We ran HSE06 on Ti(Ga)–V(Ga) in β-Ga2O3 (C2/m) (minimum-energy configuration at every charge state) (remark: the supercell may bias an open shell's anisotropy; its two charges lie on unlike sites or axes; not checked against measurements) and found that its transition level above the valence band top at a hydrostatic volume change of -1.5% (0/-2) is 1.741 eV, its transition level above the valence band top at a hydrostatic volume change of +1.5% (0/-2) is 1.639 eV, its transition level above the valence band top at -2% biaxial strain in the (001) plane (0/-2) is 1.767 eV, its transition level above the valence band top at +2% biaxial strain in the (001) plane (0/-2) is 1.445 eV, its transition level above the valence band top at -1% strain under uniaxial stress along [100] (0/-2) is 1.735 eV and its transition level above the valence band top at +1% strain under uniaxial stress along [100] (0/-2) is 1.636 eV.
We ran HSE06 on La(Zr)–Y(Zr) in ordered Hf0.5Zr0.5O2 (Pc) (alloy with ordered site occupancies, energetically preferred defect structure taken separately for each charge) (remark: the pair may not be bound; its two charges lie on unlike sites or axes; not checked against measurements) and found that its transition level above the valence band top at a hydrostatic volume change of -1.5% (0/-2) is 1.110 eV, its transition level above the valence band top at a hydrostatic volume change of +1.5% (0/-2) is 1.071 eV, its transition level above the valence band top at -2% biaxial strain in the (001) plane (0/-2) is 1.131 eV, its transition level above the valence band top at +2% biaxial strain in the (001) plane (0/-2) is 1.062 eV, its transition level above the valence band top at -1% strain under uniaxial stress along [100] (0/-2) is 1.107 eV and its transition level above the valence band top at +1% strain under uniaxial stress along [100] (0/-2) is 1.068 eV.
We ran HSE06 on F on O's site next to In on Hf's site in monoclinic HfO2 (P21/c) (in its lowest form at each charge) (remark: its two charges lie on unlike sites or axes; not checked against measurements) and found that its transition level above the valence band top at a hydrostatic volume change of -1.5% (0/-2) is 5.309 eV, its transition level above the valence band top at a hydrostatic volume change of +1.5% (0/-2) is 5.220 eV, its transition level above the valence band top at -2% biaxial strain in the (001) plane (0/-2) is 5.268 eV, its transition level above the valence band top at +2% biaxial strain in the (001) plane (0/-2) is 5.241 eV, its transition level above the valence band top at -1% strain under uniaxial stress along [100] (0/-2) is 5.265 eV and its transition level above the valence band top at +1% strain under uniaxial stress along [100] (0/-2) is 5.243 eV.
We ran HSE06 on In on Sn's site next to N on O's site in rutile SnO2 (P42/mnm) (in its lowest form at each charge) (remark: the pair may not be bound; the supercell may bias an open shell's anisotropy; its two charges lie on unlike sites or axes; not checked against measurements) and found that its transition level above the valence band top at a hydrostatic volume change of -1.5% (+3/-1) is 1.463 eV, its transition level above the valence band top at a hydrostatic volume change of +1.5% (+3/-1) is 1.496 eV, its transition level above the valence band top at -2% biaxial strain in the (001) plane (+3/-1) is 1.472 eV, its transition level above the valence band top at +2% biaxial strain in the (001) plane (+3/-1) is 1.519 eV, its transition level above the valence band top at -1% strain under uniaxial stress along [100] in the most favourable orientation (+3/-1) is 1.483 eV and its transition level above the valence band top at +1% strain under uniaxial stress along [100] in the most favourable orientation (+3/-1) is 1.488 eV.
We ran HSE06 on Mg(Zr)–Ti(Zr) in monoclinic O2Zr (P2_1/c) (minimum-energy configuration at every charge state) (remark: not checked against measurements) and found that its transition level above the valence band top at a hydrostatic volume change of -1.5% (0/-2) is 1.396 eV, its transition level above the valence band top at a hydrostatic volume change of +1.5% (0/-2) is 1.368 eV, its transition level above the valence band top at -2% biaxial strain in the (001) plane (0/-2) is 1.495 eV, its transition level above the valence band top at +2% biaxial strain in the (001) plane (0/-2) is 1.326 eV, its transition level above the valence band top at -1% strain under uniaxial stress along [100] (0/-2) is 1.400 eV and its transition level above the valence band top at +1% strain under uniaxial stress along [100] (0/-2) is 1.358 eV.
We ran HSE06 on the point defect Nb(Ge) in diamond-cubic Ge (Fd-3m) (minimum-energy configuration at every charge state) and found that its transition level above the valence band top at a hydrostatic volume change of -1.5% (0/-1) is 0.152 eV, its transition level above the valence band top at a hydrostatic volume change of +1.5% (0/-1) is 0.137 eV, its transition level above the valence band top at -2% biaxial strain in the (001) plane in the most favourable orientation (0/-1) is 0.124 eV, its transition level above the valence band top at -1% strain under uniaxial stress along [110] in the most favourable orientation (0/-1) is 0.097 eV and its transition level above the valence band top at +1% strain under uniaxial stress along [110] in the most favourable orientation (0/-1) is 0.105 eV.